PBEsol on rescaled r²SCAN geometries gives an isolated 2.95 nm thick (001) slab of NbAs in I4<sub>1</sub>md, No. 109 (20 atomic layers, unlike faces with the top one Nb-terminated, 300 K, current along the more conductive in-plane <100> axis) (remark: not checked against measurements) a width-normalized ballistic conductance of 9.01 G₀/nm, a ballistic conductance normalised to cross-sectional area of 0.239 ×10¹⁵ S/m², a ballistic conductance per unit area normalised by its bulk value of 4.40, a fraction of bulk conductivity at the same constant scattering time of 3.05 and a majority-spin ballistic conductance fraction G<sub>maj</sub>/(G<sub>maj</sub> + G<sub>min</sub>) of 50 %.